First-principles data

triclinic V9Te5Se3 (space group P1)
functional: LDA
remark: doubtful: it includes the strain energy of another functional's geometry
excess enthalpy over a mechanical mixture of P1 V9Se8 and P1 V9Te8: 28.66 meV atom⁻¹